the study of adsorption in HSE06+D4 (starting from r2SCAN's structures) gives the Ni2As (0001) surface (P-62m, #189) a C adsorption energy (HSE06+D4) of 3.155 eV.

the study of adsorption in HSE06+D4 (starting from r2SCAN's structures) predicts that the Pd6Se (110) surface (Pnma, #62) has a C adsorption energy (HSE06+D4) of 1.19 eV.

the study of adsorption in HSE06+D4 (starting from r2SCAN's structures) predicts that the BaIr2Zn2 (112) surface (I4/mmm, #139) has a C adsorption energy (HSE06+D4) of 1.58 eV, an O adsorption energy (HSE06+D4) of 0.38 eV and an E_ads(C) − E_ads(O) (HSE06+D4) of 1.206 eV.

the study of adsorption in HSE06+D4 (starting from r2SCAN's structures) gives the (110) surface of WNi2 (Immm) a C adsorption energy (HSE06+D4) of 1.87 eV, an energy of adsorption of CH3 from the D4-corrected HSE06 hybrid functional of -0.31 eV and an E_ads(C) − E_ads(CH3) (HSE06+D4) of 2.18 eV.